DFT results

Crystal	Symmetry	System	experiment	Functional	Remark	Result
HfPdAgAl	F-43m	at 5 GPa	-	HSE06 hybrid DFT	-	wavenumber of the lowest-lying optical phonon at the Brillouin zone centre (negative if imaginary) 108.1 cm⁻¹
ScAuSi	F-43m	-	-	PBEsol on HSE06 bands + spin-orbit coupling	-	isotropically averaged electron mobility μ_e at 300 K 178.9 cm²/Vs; hole mobility μ_h at 300 K (averaged over directions) 509.8 cm²/Vs
Cs4TlI4Cl	I4	+0.8% uniaxial strain along [100]	-	MGGAC	-	calculated E_g 4.43 eV
BaAlGaPo4	I222	-	-	HISS	without LO-TO splitting	highest optical phonon frequency at Γ 302 cm⁻¹
Ti3Ge5As	C2	-	-	PET-MAD-S 1.6 (machine-learned potential)	-	B_0 100 GPa
CaCuAl	P-62m	-	-	PET-OMat-S (machine-learned potential)	-	C44 40.40 GPa; ν_VRH 0.272; longitudinal wave velocity of the polycrystalline aggregate 5.133 km s⁻¹; S-wave velocity of the polycrystalline material 2.873 km s⁻¹; Θ_D (elastic) 350.5 K
CsRbBr2	P4/mmm	-	-	BLYP	-	calculated minimum direct band gap 4.362 eV
CdSnAs2	P-4m2	-	CdSnAs2 (I-42d): formation enthalpy -60.7 kJ/mol, or -0.157 eV/atom	r2SCAN+D3(BJ)	doubtful: it includes the strain energy of another functional's geometry	enthalpy of formation -0.16 eV per atom